Q: What does DFT (r2SCAN) give for monoclinic Cu$_3$GeSe$_2$S$_2$ [C2, no. 5]?
A: The interband ε2 (0.5 eV) is 21, the interband ε2 (0.75 eV) is 6.3, the interband ε2 (1 eV) is 3.1, the interband ε2 (1.25 eV) is 1.5, the interband ε2 (1.5 eV) is 1.1 and the interband ε2 (2 eV) is 4.6.

Task: estimate the DFT (r2SCAN) result for antifluorite lithium sulphide [Fm$\bar{3}$m, no. 225].
Answer: electrons per atom (filled shells, S 3p) 5.4 and band centre from the valence band top (filled shells, S 3p) -1.30 eV

Task: estimate the hybrid DFT (HSE06) result for trigonal iron aluminum fluoride (FeAl$_2$F$_9$) [P$\bar{3}$m1, no. 164].
Answer: computed least direct gap 5.69 eV

Q: What does DFT (r2SCAN) give for ZrTiIr2Sb2 [Pm]?
A: The nearest neighbours (Ti–Ir) is 2.63 Å, the nearest neighbours (Ir–Sb) is 2.64 Å and the nearest neighbours (Zr–Ir) is 2.70 Å.